Simulation summary

MgZrAu (space group P-62m) was studied in SevenNet-l3i5 (machine-learned potential), where its volume equals 20.3 Å³/atom.

YPt2Sn (space group P63/mmc) (+1.5% uniaxial strain along [1-100]) was studied in r²SCAN, where its lattice constant a equals 4.573 Å, its lattice constant c equals 9.063 Å, its density equals 12.23 g/cm³, its mean distance to the nearest neighbour equals 2.802 Å, its shortest distance from Y to its first shell of neighbours equals 2.995 Å and its longest distance from Y to its first shell of neighbours equals 3.067 Å.

Within OFR2, the Sc-Ta-Co compound Sc₂TaCo (space group Imm2, orthorhombic) is found to have a computed band gap of 0.00 eV.

Within r²SCAN, Zn4SSe3 (space group Pmm2) is found to have a density of 5.028 g/cm³, a mean distance to the nearest neighbour of 2.396 Å, a lattice constant a of 3.957 Å, a lattice constant b of 7.921 Å, a lattice constant c of 5.590 Å and a mean distance from the Zn site to its 4 nearest neighbours of 2.424 Å.

Ge₃Sc₂Se₃Te₃ (space group R3m, rhombohedral) was studied in rev-vdW-DF2, where its volume equals 26.1 Å³/atom.

Within BEEF-vdW, Mn3Pt (space group P-4m2) is found to have a density of states within about 0.4 eV of the Fermi level of 1.037 states/eV per atom and a largest spin moment on one atom of 2.777 μB. Experiment gives Mn3Pt (cubic, Pm-3m) an ordered moment of 3 μB (for Mn, 77 K).

barium calcium antimonide (BaCaSb) (space group P4/nmm, tetragonal) was studied in PET-MAD-S 1.6 (machine-learned potential) (remark: without LO-TO splitting), where its top optical phonon equals 199 cm-1.

Within HSE06+BSE, lanthanum yttrium aluminum oxide (La₂YAlO₆) (space group I4/m, tetragonal) (keeping the La₂ScAlO₆ lattice) is found to have a refractive index at 589 nm with excitons of 2.121.

Within r2SCAN+D3(BJ), Sb₄TeSe₃Cl₄ (space group P3m1, trigonal) ((0001) in-plane biaxial strain of -0.8%) is found to have a volume of 29.2 Å³/atom.

Within r2SCAN+D3(BJ), PtSeS (space group P2/m, monoclinic) (P2/m ordering, 58% unlike pairs) is found to have a volume of 20.5 Å³/atom.

Within HSE06, ZnB₂O₄ (space group I4/m, tetragonal) is found to have a mean electron mass of 0.64 m_e.

Within GW (G0W0 from PBEsol), indium gallium aluminum nitride (InGa₃Al₂N₆) (space group C222, orthorhombic) ((001) in-plane biaxial strain of -3%) is found to have a computed smallest direct gap of 3.046 eV.